Relaxed structures from a DFT study of the gas-phase ligand exchange GaH2(C2H5) + AlH3 → GaH3 + AlH2(C2H5)

They can include metastable forms and fragments. Learned potentials proposed many of the starting structures.

The products' complex (1 Al, 2 C, 1 Ga and 10 H atoms, singlet), relaxed in ωB97X-D3(BJ):
14
pbc="F F F"
Ga 0.774 2.188 -0.066
C -0.474 -1.46 0.312
H 0.186 -2.327 0.499
H -1.447 -1.743 0.755
C -0.627 -1.224 -1.198
H -1.024 -2.108 -1.723
H 0.338 -0.973 -1.669
H -1.309 -0.385 -1.411
H -0.596 1.53 0.765
H 0.509 2.122 -1.595
Al 0.227 0.07 1.293
H 1.596 0.743 0.42
H 1.33 3.371 0.774
H 0.518 0.197 2.842

The reactants' complex (1 Al, 2 C, 1 Ga and 10 H atoms, singlet), relaxed in ωB97X-D3(BJ):
14
pbc="F F F"
Ga -0.507 -0.356 1.183
C 1.166 0.62 0.874
H 1.11 1.57 1.431
H 1.982 0.046 1.346
C 1.469 0.876 -0.606
H 1.551 -0.066 -1.173
H 0.673 1.468 -1.087
H 2.415 1.426 -0.744
H -1.203 -0.826 2.494
H -1.756 0.343 0.158
Al -1.85 -1.01 -0.925
H -3.194 -1.794 -0.662
H -0.587 -1.697 0.046
H -1.268 -0.599 -2.334
